DFT results

monoclinic-phase HfO$_2$(001) capacitor with Ti$_3$AlC(001) electrodes, Al atom (bonded to 8 Ti at 2.63 to 2.84 Å and 1 Nb at 2.65 Å; bonded to the added Nb; 0.3 Å into the electrode from the electrode's outer plane) at Nb on Hf's site (2.2 Å into the monoclinic HfO2(001) from the electrode's outer plane) in a stack / PBEsol ΔSCF on r2SCAN geometries (remark: atoms' shifts narrowly missed their lab check; one small model of the interface; the stack's own moments are left out) / Fermi-level-referenced Al 2p binding energy (calibrated with one measured line): 71.66 eV